Computed values

Crystal; Space group; System; Method; Remark; Result
gas-phase Ru(PF3)2⁺ production via e⁻ + Ru(PF3)3 → Ru(PF3)2⁺ + PF3 + 2e⁻; -; -; r²SCAN-D4//ωB97X-D3(BJ); "not checked against measurements; a ground state's spin is unsure"; thermochemical onset at 0 K 8.98 eV
α-Al2O3; R-3c; C on O's site next to N on O's site, charge +2, spin 1/2, about C1 symmetry, nucleus: Al with 5 O at 1.86 to 2.00 Å and 1 N at 1.96 Å, 2.86 Å from the atom with the most spin; HSE06; the isotropic part lacks core polarization; "isotropic component of the aluminum-27 hyperfine interaction 29.2 MHz; axial hyperfine coupling constant b of ²⁷Al with A∥ = a + 2b 2.36 MHz"
Hf0.5Zr0.5O2 in the tetragonal P42/nmc phase with 9.38% titanium substitution on the cation sublattice; -; σ = 0, single SQS configuration, Zr15Hf14Ti3O64; r²SCAN+rVV10; this method missed its lab check; total energy relative to the ferroelectric orthorhombic phase (Pca21) 28.6 meV per formula unit
reaction Al(CH3CH(CH2)CH3)2(acac)* → Al(CH3CH(CH2)CH3)2* + acac* on Al-terminated RuAl(100); -; acac: acetylacetonate; optB88-vdW//rev-vdW-DF2; this method puts whole depositions too far uphill; ΔrE for separately adsorbed species 1.65 eV
baddeleyite (O2Zr); -; As on the Zr site; DD-RSH-CAM; this method missed its lab check; "(1+/1-) transition level above the valence band 3.08 eV; (1+/1-) transition level below the conduction band 3.21 eV"
Cl-atom loss on electron ionization of gaseous InF2Cl (products: InF2⁺ + Cl + 2 e⁻); -; -; PBE0-D3(BJ)//ωB97X-D3(BJ); not checked against measurements; thermochemical onset at 0 K 12.56 eV
clean W(110); -; "tetrakis(dimethylamido)hafnium adsorbed on a full inhibitor layer of ethanol (bound by EtOH → C2H5O* + ½ H2; 6.7 per nm²), less one molecule per cell,, supercell area 1.48 nm², p_gas = 10 Pa"; transition-state theory on r²SCAN+rVV10; "not checked against measurements; the reference layer relaxed to a lower form; with estimated vibrations"; log₁₀ of the equilibrium fractional surface coverage of the undissociated molecule at 250 °C, reactions excluded -9.2
exchange reaction TaF5(g) + Al(C2H5)3(g) → Ta(C2H5)F4(g) + Al(C2H5)2F(g); -; -; PW6B95-D3(BJ)//ωB97X-D3(BJ); not checked against measurements; ΔrH(298 K) -46.9 kJ mol⁻¹
isolated neutral Ir–Tl atom pair; -; lowest-energy state found, zero impact parameter, as a function of c.m. collision energy; scalar-relativistic CCSD(T); not checked against measurements; turning-point distance for a collision energy of 300 eV 1.043 Å
gas-phase ligand exchange Ru(CH3)Cp(CO)2 + BH3 → RuHCp(CO)2 + BH2CH3; -; -; ωB97X-D3(BJ); -; "length of the first reactant's ruthenium–carbon bond undergoing reaction 2.12 Å; MBO(Ru–C) for the reacting bond in the first reactant 0.94; Hirshfeld charge q_Ru in reactant 1 0.33 e; second reactant's reacting B–H bond length 1.20 Å; second-reactant Mayer bond order for the B–H bond that undergoes reaction 0.98; q_Hirshfeld(B) in reactant 2 0.18 e"
gas-phase ion-pair formation e⁻ + GaMe(Me-amd) → GaMe⁺ + Me-amd⁻ + e⁻; -; Me-amd: N,N'-dimethylacetamidinato; r²SCAN-D4//ωB97X-D3(BJ); not checked against measurements; thermochemical onset at 0 K 8.50 eV
In-Ga-O in the amorphous phase (In:Ga at. ratio 1:1); -; "O atom (bonded to 1 In and 2 Ga; 2.81 Å from the defect) at an O vacancy holding one H (charge -1; as H on metal; the missing O was bonded to 1 In and 2 Ga; nearest metals Ga at 1.9 Å, Ga at 2.1 Å, In at 2.2 Å, In at 3.5 Å and Ga at 3.7 Å)"; r2SCAN; "such values missed their lab check; a learned potential made the glass; metals trap two of the electrons, and in HSE06 such forms are almost never as stable as charge +1"; "¹⁷O NMR quadrupolar coupling parameter C_Q 5.05 MHz; EFG tensor asymmetry 0.25"